Crystal & Symmetry & Case & Theory & Remark & on-site force constant of F along the softest direction [eV/Å²] & Intermediate principal value of the onsite force-constant tensor Φ$_{ii}$ of the fluorine atom [eV/Å²] & Largest eigenvalue of the on-site force-constant matrix of F [eV/Å²] \\
\hline
diamond (carbon) & - & F$_{C}$, charge state q = 0, spin S = 1/2 & DFT-PBEsol & its small supercell probably lowers the symmetry; from a small supercell, whose images affect the defect strongly & 8.8 & 10.9 & 27.4 \\
diamond cubic Si & Fd-3m & F on Si's site, charge +1, F relaxed off the site & DFT-HSE06 & from a small supercell, whose images affect the defect strongly; rough, as an atom is too loosely held to be harmonic; rough, as it relaxed to another structure than r2SCAN's; that move may be an artifact of one k-point; rough, as its distortion may be an artifact of one k-point & 1.3 & 2.0 & 21.8 \\